GeSi3C6 (R3m), at 8 GPa | rev-vdW-DF2 | dilatation ΔV/V: -6.417 %
Ta2VN3 (P-6) | optB88-vdW (remark: doubtful) | D(E) averaged from about 0.2 eV below to about 0.2 eV above E_F: 0.194 states/eV per atom